DFT results

crystal & symmetry & case & functional & work function Φ [eV] \\
\hline
OsPrPO (001) surface & P4/nmm & P-terminated, with 2 Os beneath & r2SCAN meta-GGA & 5.25 \\
Hf2Pd intermetallic & I4/mmm & (001)-oriented surface, Hf-terminated, with Hf beneath & r2SCAN meta-GGA & 3.72 \\
Au2Al2Sn & P63/mmc & (0001) surface, ending in Au over Al & r2SCAN meta-GGA & 4.48 \\
LaPt3Ga4 intermetallic & P4/mmm & (102)-oriented surface, Ga-terminated, with PtGa beneath & r2SCAN meta-GGA & 4.05 \\
calcium copper rhodium oxide CaCuRhO4 & Imma & (011)-oriented surface, O-terminated, with Cu2Rh beneath & r2SCAN meta-GGA & 4.56 \\
zirconium tin carbide Zr5Sn2C3 & R-3m & (0001)-oriented surface, Zr-terminated, with C beneath & r2SCAN meta-GGA & 4.51 \\
cubic Laves phase Ir2La (111) surface & - & La-terminated, with 3 Ir beneath & r2SCAN meta-GGA & 1.88 \\
barium calcium rhenium oxide Ba2CaReO6 & P-1 & (111)-oriented surface, Ca-terminated, with Ba beneath & r2SCAN meta-GGA & 2.47 \\
L21 AlCrCo2 (111) surface & - & Co-terminated, with Al beneath & r2SCAN meta-GGA & 3.71 \\
Y5Ge3O (10-10) surface & P63/mcm & Ge-terminated, with Y beneath & r2SCAN meta-GGA & 4.26 \\
Tm3Ir intermetallic & Pnma & (001)-oriented surface, Ir-terminated, with Tm beneath & r2SCAN meta-GGA & 3.41 \\
lutetium platinum silicide LuPt2Si2 & P4/nmm & (100)-oriented surface, LuPt2Si2-terminated, with LuPt2Si2 beneath & r2SCAN meta-GGA & 4.45 \\
strontium aluminum germanide SrAl2Ge2 & P-3m1 & (10-10)-oriented surface, terminated by a half layer of Sr, with AlGe beneath & r2SCAN meta-GGA & 2.43 \\
NaCl-type protactinium nitride (111) surface & - & Pa-terminated, with N beneath & r2SCAN meta-GGA & 3.14 \\
strontium gallium silicide Sr2GaSi3 & Pmm2 & (100)-oriented surface, SrSi2-terminated, with SrGaSi beneath & r2SCAN meta-GGA & 3.35 \\
silver copper manganese selenide AgCu2MnSe4 & I-42m & (110)-oriented surface, Se-terminated, with 2 Cu beneath & r2SCAN meta-GGA & 5.73 \\
lithium europium iridium oxide LiEu2IrO6 & P21/c & (010)-oriented surface, O-terminated, with O beneath & r2SCAN meta-GGA & 5.21 \\
indium tin selenide In2SnSe & I-42d & (101)-oriented surface, Sn-terminated, with In and Sn beneath & r2SCAN+rVV10 & 4.63 \\
Hf2Ta2Al3 intermetallic & P6/mmm & (10-10)-oriented surface, terminated by a half layer of Hf, with 2 Al beneath & r2SCAN meta-GGA & 4.06 \\
bismuth indium oxide BiInO2 & P63/mmc & (0001)-oriented surface, Bi-terminated, with O beneath & r2SCAN meta-GGA & 3.45 \\
ZrMn6GaSn5 intermetallic & P-6m2 & (0001)-oriented surface, terminated by a half layer of Sn, with Sn beneath & r2SCAN meta-GGA & 4.53 \\
YFeNi4 intermetallic & Cmmm & (110)-oriented surface, YNi-terminated, with Ni beneath & r2SCAN meta-GGA & 3.40 \\
VCr2Ga & Ama2 & (011) surface, ending in half a plane of V over VCrGa & r2SCAN meta-GGA & 3.93 \\
Zr5FeSb3 & P63/mcm & (10-11) surface, ending in Zr (out of ZrFe) over Sb, Zr, ZrSb, Zr, Sb, Zr, ZrFe, Sb, Zr, ZrSb, Zr, Sb, ZrFe, Zr, Sb, Zr, ZrSb, Zr, Sb, Zr, ZrFe and Sb & r2SCAN meta-GGA & 3.60 \\